Simulation summary

Compound  Symmetry  Theory  Result
Ag47S24I(010) slab  #10  DFT-r2SCAN  surface energy σ 0.36 J m⁻²
Fe13Si3  #221  DFT-r2SCAN  calculated density 7.42 g/cc; E_hull (compound itself excluded from the hull) 12 meV/atom; atomization energy per atom 4.82 eV atom⁻¹; electronic density of states at the Fermi level N(EF) 0.71 per eV per atom
Ti5N2(112) slab  #15  DFT-r2SCAN  surface energy σ 2.27 J m⁻²
Cs2SnSe2S  #12  r²SCAN+rVV10, at 300 K with vibrations  equilibrium volume at 300 K (r2SCAN + phonons) 38.70 Å3/atom